Q: What does r2SCAN with spin–orbit coupling give for hole-type charge carriers in orthorhombic BaO$_5$Si$_2$ (remark: The holes are so heavy that they may hop rather than move in bands, which the calculation assumes)?
A: The Seebeck coefficient at 900 K and a carrier concentration of 1e+18 cm⁻³ is 865 μV K⁻¹, the Seebeck coefficient at 900 K and a carrier concentration of 1e+19 cm⁻³ is 667 μV K⁻¹, the Seebeck coefficient at 900 K and a carrier concentration of 1e+20 cm⁻³ is 468 μV K⁻¹ and the Seebeck coefficient at 900 K and a carrier concentration of 1e+21 cm⁻³ is 272 μV K⁻¹.